wurtzite AlN with Mg on 12.5% of the cation sites and Zr on 12.5% of the cation sites, with the dopants filling adjacent basal planes in turn, stress-free, Al36Mg6Zr6N48 cell | r2SCAN+rVV10 | mean Bader charge of Mg: 1.68 e | mean Bader charge of Al: 2.49 e | mean Bader charge of Zr: 2.21 e | mean Bader charge of N: -2.36 e
Hf0.5Zr0.5O2 with the monoclinic P21/c structure, Mg acceptors on 6.25% of the cation sublattice, O-site vacancies (3.12%) providing charge compensation, clamped to the polar phase's (111) plane at 0% biaxial strain, in its own lowest orientation, one quasi-random Hf15Zr15Mg2O62 cell | r2SCAN+rVV10 (remark: the monoclinic phase is strongly distorted) | mean Bader charge of Mg: 1.77 e | mean Bader charge of Hf: 2.72 e | mean Bader charge of Zr: 2.69 e | mean Bader charge of O: -1.37 e
Mg-doped polar orthorhombic Hf0.5Zr0.5O2 (Pca2₁) with Mg on 3.12% of cation sites and charge-compensating vacancies on 1.56% of O sites, clamped to the polar phase's (001) plane at 0% biaxial strain, in its own lowest orientation, one quasi-random Zr16Hf15MgO63 cell | r2SCAN+rVV10 | mean Bader charge of Mg: 1.77 e | mean Bader charge of Hf: 2.73 e | mean Bader charge of Zr: 2.69 e | mean Bader charge of O: -1.36 e
HfO2 with the monoclinic P21/c structure, Mg acceptors on 6.25% of the cation sublattice, O-site vacancies (3.12%) providing charge compensation, clamped to the polar phase's (111) plane at +2% biaxial strain, in its own lowest orientation, one quasi-random Hf30Mg2O62 cell | r2SCAN+rVV10 | mean Bader charge of Mg: 1.77 e | mean Bader charge of Hf: 2.71 e | mean Bader charge of O: -1.37 e
HfO2 with the monoclinic P21/c structure, Mg acceptors on 3.12% of the cation sublattice, O-site vacancies (1.56%) providing charge compensation, clamped to the polar phase's (001) plane at -2% biaxial strain, in its own lowest orientation, one quasi-random Hf31MgO63 cell | r2SCAN+rVV10 | mean Bader charge of Mg: 1.76 e | mean Bader charge of Hf: 2.71 e | mean Bader charge of O: -1.36 e
Mg-doped polar orthorhombic ZrO2 (Pca2₁) with Mg on 9.38% of cation sites and charge-compensating vacancies on 4.69% of O sites, stress-free, one quasi-random Zr29Mg3O61 cell | r2SCAN+rVV10 (remark: a more distorted form of the stress-free polar phase is lower) | mean Bader charge of Mg: 1.76 e | mean Bader charge of Zr: 2.68 e | mean Bader charge of O: -1.36 e
Mg-doped tetragonal (P42/nmc) ZrO2 with Mg on 6.25% of cation sites and compensating vacancies on 3.12% of O sites, clamped to the polar phase's (111) plane at -2% biaxial strain, in its own lowest orientation, one quasi-random Zr30Mg2O62 cell | r2SCAN+rVV10 | mean Bader charge of Mg: 1.77 e | mean Bader charge of Zr: 2.69 e | mean Bader charge of O: -1.36 e
ZrO2 with the monoclinic P21/c structure, Mg acceptors on 3.12% of the cation sublattice, O-site vacancies (1.56%) providing charge compensation, clamped to the polar phase's (111) plane at +1% biaxial strain, in its own lowest orientation, one quasi-random Zr31MgO63 cell | r2SCAN+rVV10 (remark: the monoclinic phase is strongly distorted) | mean Bader charge of Mg: 1.76 e | mean Bader charge of Zr: 2.67 e | mean Bader charge of O: -1.34 e